DFT results

* titanium trialuminide (#139), vanadium-on-Ti substitution (site 1 of 2), 25% V: HSE06 D(E) averaged from about 0.4 eV below to about 0.4 eV above E_F 0.283 states/eV per atom
* AgIrZrSc (#216), neutral V_Ir center, 32-atom cell: r²SCAN+SOC D(E) averaged from about 0.4 eV below to about 0.4 eV above E_F 0.728 states/eV per atom
* RuTa5 (#123), (110) slab, 11.3 Å film: r²SCAN+SOC D(E) averaged from about 0.2 eV below to about 0.2 eV above E_F 0.902 states/eV per atom
* ZnAuSrSi2 (#119), neutral V_Sr center, 25-atom cell: PBEsol D(E) averaged from about 0.4 eV below to about 0.4 eV above E_F 0.287 states/eV per atom
* Ga3AlAu3CuZr4 (#160): r²SCAN+SOC formation energy -0.63 eV atom⁻¹
* Zn2HgSSe2 (#44), (010) slab, 8.1 Å film: MS1 (remark: doubtful: it includes the strain energy of another functional's geometry) γ_surf 0.27 J m⁻²
* zinc tungstate (#14), (001) slab, 10.3 Å film: PBEsol electron affinity 5.06 eV
* Ta3As (#82), (100) slab, 12.9 Å film: r2SCAN average nearest-neighbour interatomic distance 2.601 Å, film thickness measured between the outermost atomic centers 11.82 Å, closest atom–atom distance 2.557 Å
* CaKAs (#129): r²SCANh computed band-gap energy 2.31 eV
* In3MgCaSr3 (#160): r2SCAN formation energy -0.43 eV atom⁻¹
* SnRu5Sc6 (#12), La_Sc center (9-fold site), 1 in 12: HSE06 D(E) averaged from about 0.4 eV below to about 0.4 eV above E_F 0.327 states/eV per atom
* BaSiO3 (P212121), (001) surface, 18.7 Å film: PBEsol E_vac − E_VBM 5.05 eV
* AuRb3KBr2Cl (#6): r2SCAN G_H 7.19 GPa, Hill-averaged Young's modulus 18.48 GPa, mixing enthalpy with respect to P2/m Rb4AuBr2Cl and P2/m K4AuBr2Cl 4.343 meV per atom, Poisson's ratio from the Hill-averaged bulk and shear moduli 0.285, longitudinal sound velocity v_l (polycrystalline) 2.556 km s⁻¹, shear sound speed (polycrystalline) 1.403 km s⁻¹
* SnSi2N4 (Cc), neutral Sn vacancy, 28-atom cell: r2SCAN average outward breathing displacement of the defect's nearest neighbours -0.086 Å, maximum host-atom displacement 0.318 Å
* clinopyroxene magnesium metagermanate (#15), Sc_Mg center (site 2 of 2), 1 in 8: r2SCAN lattice parameter a 9.637 Å, length of lattice vector b 8.959 Å, lattice constant c 5.224 Å, ⟨d_NN⟩ (dopant site, 6-fold coordination) 2.128 Å, relative variation of the volume per atom 2.102 %
* InAl2N3 (Imm2), (100) surface, 9.6 Å film: HSE06 electron affinity 3.45 eV